At the r2SCAN level, wurtzite AlP (P63mc, no. 186) shows an rms displacement of Al along c at 298 K of 0.084 Å, a √⟨u_⊥c²⟩ of Al at 298 K of 0.084 Å, an rms displacement of P along c at 298 K of 0.079 Å and a √⟨u_⊥c²⟩ of P at 298 K of 0.080 Å.

At the r2SCAN level, Ba3SeO6 (R-3, no. 148) shows an rms displacement of Ba along c at 298 K of 0.104 Å, a √⟨u_⊥c²⟩ of Ba at 298 K of 0.107 Å, an rms displacement of Se along c at 298 K of 0.076 Å, a √⟨u_⊥c²⟩ of Se at 298 K of 0.073 Å, an rms displacement of O along c at 298 K of 0.143 Å and a √⟨u_⊥c²⟩ of O at 298 K of 0.138 Å.

According to r2SCAN+U, CeB2O4Cl (P-1, no. 2) has a u_rms(Ce) along a at 298 K of 0.076 Å, an rms displacement u_rms of Ce along [010] at T = 298 K of 0.075 Å, an rms displacement of Ce along c at 298 K of 0.087 Å, a u_rms(B) along a at 298 K of 0.070 Å, an rms displacement u_rms of B along [010] at T = 298 K of 0.072 Å and an rms displacement of B along c at 298 K of 0.104 Å.

According to r2SCAN, Gd2HfO5 (C2/c) has a u_rms(Gd) along a at 298 K of 0.068 Å, an rms displacement u_rms of Gd along [010] at T = 298 K of 0.081 Å, an rms displacement of Gd along c at 298 K of 0.077 Å, a u_rms(Hf) along a at 298 K of 0.067 Å, an rms displacement u_rms of Hf along [010] at T = 298 K of 0.061 Å and an rms displacement of Hf along c at 298 K of 0.069 Å.

At the r2SCAN+rVV10 level, Sr3BaSb2O (I4mm, no. 107) shows an rms displacement of Ba along c at 298 K of 0.110 Å, a √⟨u_⊥c²⟩ of Ba at 298 K of 0.109 Å, an rms displacement of Sr along c at 298 K of 0.108 Å, a √⟨u_⊥c²⟩ of Sr at 298 K of 0.100 Å, an rms displacement of Sb along c at 298 K of 0.096 Å and a √⟨u_⊥c²⟩ of Sb at 298 K of 0.098 Å.

At the r2SCAN+rVV10 level, AgRbSe4 (P212121, no. 19) shows a u_rms(Se) along a at 298 K of 0.138 Å, an rms displacement u_rms of Se along [010] at T = 298 K of 0.145 Å and an rms displacement of Se along c at 298 K of 0.154 Å.

At the r2SCAN level, NaLi2Ba3H9 (P-3m1) shows an rms displacement of H along c at 298 K of 0.172 Å and a √⟨u_⊥c²⟩ of H at 298 K of 0.171 Å.

According to r2SCAN, Cd2SeO3F2 (Pnma, no. 62) has a u_rms(Cd) along a at 298 K of 0.099 Å, an rms displacement u_rms of Cd along [010] at T = 298 K of 0.099 Å, an rms displacement of Cd along c at 298 K of 0.102 Å, a u_rms(Se) along a at 298 K of 0.105 Å, an rms displacement u_rms of Se along [010] at T = 298 K of 0.083 Å and an rms displacement of Se along c at 298 K of 0.097 Å.